MACE-MPA-0 (machine-learned potential) predicts that Ba$_{2}$BiTaO$_{6}$ (P4/mmm) has a volume of 16.4 Å³/atom.